{"formula": "substrate-free Hf₀.₅Zr₀.₅O₂ film with a thickness of 3 cation layers, cut parallel to the (111) plane of the polar Pca21 crystal", "case": "P ∥ c, alternating Hf/Zr planes, unpassivated", "xc": "r2SCAN+rVV10", "remark": "not checked against measurements; includes the effect of the field from its faces' net charge", "excess stress per surface in the direction of the 7.14 Å cell edge (positive values tensile) [N/m]": 3.23, "half the slab's total excess 2D stress perpendicular to the 7.14 Å lattice vector (tensile positive) [N/m]": 2.64, "excess shear stress per face along the 7.14 Å cell edge (absolute value) [N/m]": 0.45}